First-principles data

Q: What does PBEsol give for ZrSiC2 (P3m1) (P3m1 order with 12% unlike pairs)?
A: The energy relative to the P63mc order is -68.49 meV/atom.

Q: What does revTPSS give for hexagonal WSeTe (No. 187) (remark: doubtful: it includes the strain energy of another functional's geometry)?
A: The energy relative to the P63mc order is 4.250 meV/atom.